{"formula": "Tl3CdMn2F9", "sg": "P-3m1, no. 164", "xc": "r2SCAN+U shifted to the HSE06 gap", "direct absorption onset at α = 1 μm⁻¹ [eV]": 4.26, "calculated optical absorption onset relative to E_g [eV]": 0.33, "direct absorption onset at α = 10 μm⁻¹ [eV]": 5.67, "α at 589 nm (direct transitions only) [per μm]": 0.00, "limiting efficiency of a 0.5-micrometre-thick solar cell based on the direct absorption spectrum [%]": 0.0}
{"formula": "C14H8O2", "sg": "P21/c, no. 14", "xc": "r2SCAN+rVV10 shifted to the HSE06 gap", "direct absorption onset at α = 1 μm⁻¹ [eV]": 2.94, "calculated optical absorption onset relative to E_g [eV]": 0.24, "direct absorption onset at α = 10 μm⁻¹ [eV]": 2.99, "α at 589 nm (direct transitions only) [per μm]": 0.00, "limiting efficiency of a 0.5-micrometre-thick solar cell based on the direct absorption spectrum [%]": 4.7}
{"formula": "Pb3WO6", "sg": "P21/c, no. 14", "xc": "r2SCAN+rVV10 shifted to the HSE06 gap", "direct absorption onset at α = 1 μm⁻¹ [eV]": 3.46, "calculated optical absorption onset relative to E_g [eV]": 0.41, "direct absorption onset at α = 10 μm⁻¹ [eV]": 3.77, "α at 589 nm (direct transitions only) [per μm]": 0.00, "limiting efficiency of a 0.5-micrometre-thick solar cell based on the direct absorption spectrum [%]": 1.5}
{"formula": "CsMnHP3O10", "sg": "C2, no. 5", "xc": "r2SCAN+U shifted to the HSE06 gap", "direct absorption onset at α = 1 μm⁻¹ [eV]": 3.23, "calculated optical absorption onset relative to E_g [eV]": 0.38, "direct absorption onset at α = 10 μm⁻¹ [eV]": 6.60, "α at 589 nm (direct transitions only) [per μm]": 0.00, "limiting efficiency of a 0.5-micrometre-thick solar cell based on the direct absorption spectrum [%]": 2.2}
{"formula": "MgMnTi(PO4)3", "sg": "Cc, no. 9", "xc": "r2SCAN+U shifted to the HSE06 gap", "direct absorption onset at α = 1 μm⁻¹ [eV]": 2.87, "calculated optical absorption onset relative to E_g [eV]": 0.07, "direct absorption onset at α = 10 μm⁻¹ [eV]": 3.25, "α at 589 nm (direct transitions only) [per μm]": 0.00, "limiting efficiency of a 0.5-micrometre-thick solar cell based on the direct absorption spectrum [%]": 5.7}
{"formula": "Sr2Cu5F14", "sg": "C2/c", "xc": "r2SCAN shifted to the HSE06 gap", "direct absorption onset at α = 1 μm⁻¹ [eV]": 4.70, "calculated optical absorption onset relative to E_g [eV]": 0.24, "direct absorption onset at α = 10 μm⁻¹ [eV]": 5.05, "α at 589 nm (direct transitions only) [per μm]": 0.00, "limiting efficiency of a 0.5-micrometre-thick solar cell based on the direct absorption spectrum [%]": 0.0}
{"formula": "Na2Sr3CeO6", "sg": "C2/m, no. 12", "xc": "r2SCAN shifted to the HSE06 gap", "direct absorption onset at α = 1 μm⁻¹ [eV]": 4.54, "calculated optical absorption onset relative to E_g [eV]": 0.33, "direct absorption onset at α = 10 μm⁻¹ [eV]": 4.60, "α at 589 nm (direct transitions only) [per μm]": 0.00, "limiting efficiency of a 0.5-micrometre-thick solar cell based on the direct absorption spectrum [%]": 0.0}
{"formula": "Na6HCl5", "sg": "C2/m", "xc": "r2SCAN shifted to the HSE06 gap", "direct absorption onset at α = 1 μm⁻¹ [eV]": 6.07, "calculated optical absorption onset relative to E_g [eV]": 0.20, "direct absorption onset at α = 10 μm⁻¹ [eV]": 6.11, "α at 589 nm (direct transitions only) [per μm]": 0.00, "limiting efficiency of a 0.5-micrometre-thick solar cell based on the direct absorption spectrum [%]": 0.0}